Compound & System & Functional & Remark & Result \\
\hline
reaction BC* → B* + C* on Al/Ni-terminated NiAl(110) & - & RPBE//rev-vdW-DF2 & not checked against measurements & surface reaction energy ΔE, each adsorbate in its own cell 0.11 eV \\
Ir(111) surface with a 1/4 ML (2×2) oxygen overlayer in fcc hollow sites & surface Ir atom (bonded to O and 9 Ir, and to C of the adsorbate; 1.1 Å below the adsorbate-free surface's top heavy atom; one of 2 alike) beside intact adsorbed CH2, coverage 0.98 × 10¹⁴ cm⁻² & r²SCAN ΔSCF on r²SCAN+rVV10 geometries & partly dissociated, with a bond stretched by over 18%; at best metastable, as a reacted form is lower & iridium 4f7/2 electron binding energy below the Fermi level after calibration against a single experimental peak 60.99 eV; Ir 4f7/2 core-level shift with respect to the substrate line 0.18 eV; Ir 4f7/2 initial-state shift vs. the substrate line 0.05 eV; final-state (screening) contribution to the Ir 4f7/2 binding energy shift from the substrate line 0.13 eV \\
tetragonal (P42/nmc) Hf0.5Zr0.5O2 with Y on 12.5% of the cation sites, Ti on 6.25% of the cation sites and compensating vacancies on 3.12% of the O sites & stress-free, one quasi-random Hf13Zr13Y4Ti2O62 cell & DFT (PBEsol) & not checked against measurements; the tetragonal cell is distorted, and is tetragonal only on average & minimum pseudocubic lattice parameter 5.087 Å; intermediate edge length of the pseudocubic cell 5.102 Å; largest pseudocubic lattice parameter 5.164 Å \\
As in place of one Si atom in the top plane of the Mo/Si-terminated tetragonal MoSi2(110) surface & - & RPBE on rescaled rev-vdW-DF2 geometries & the same calculation in rev-vdW-DF2 missed its lab check on pure metals & ΔE for host + AsH3(g) → host with As in place of one Si + 3/2 H2(g) + Si(s) -0.25 eV; energy change on moving the impurity to this site from an equivalent site 4.5 Å below the surface -0.76 eV \\
clean Si0.5Ge0.5(100)-p(2×2) with buckled dimers & Ge2H6 adsorbed, surface cell area 1.22 nm² & transition-state theory on HSE06-D3(BJ)//r²SCAN+rVV10 & not checked against measurements; one random arrangement of the alloy & activation energy for molecular desorption from the Arrhenius equation at 250 °C 0.81 eV; log10 k_des (k_des in s⁻¹) for desorption of the intact molecule at 150 °C 6.4; log10 k_des (k_des in s⁻¹) for desorption of the intact molecule at 250 °C 8.3; log10 k_des (k_des in s⁻¹) for desorption of the intact molecule at 350 °C 9.5; log10 k_des (k_des in s⁻¹) for desorption of the intact molecule at 450 °C 10.4 \\
first transition state in the aqueous cleavage of the Si-Si bond of Si(OH)2-Si on an edge of a ten-atom cage cut from silicon and capped with H, as on a (100) face (a cluster model of silicon) by F⁻ & 3 further explicit waters, etchant at 1 mol/L, associative path; at this point: Si-F forms & B3LYP-D4/C-PCM & - & r(Si–Si_leaving) 2.397 Å; imaginary frequency (absolute value) 142 cm^-1; forming Si–F bond distance 2.169 Å; attack angle relative to the bond to the leaving group 173 ° \\
substrate-free HfO2 film with a thickness of 3 cation layers, cut parallel to the (001) plane of the polar Pca21 crystal & polar axis ∥ c, adsorbate-free & LDA on r²SCAN+rVV10 geometries & not checked against measurements; it may have no barrier to the lower form; only metastable & vacuum level difference between the polar faces (positive minus negative) -2.37 eV \\
AlN & O substituting for N (O_N), charge state -1, off-center O, free-carrier scattering neglected, defect concentration 1×10²⁰ cm⁻³, directionally averaged & PBEsol (partly with r²SCAN force constants) + T-matrix and Boltzmann transport & the same calculation in r2SCAN missed its lab check on dopants that give free carriers; the defect's scattering is probably a little low & lattice thermal conductivity at 300 K with defect scattering from force-constant changes only 113 W/m-K \\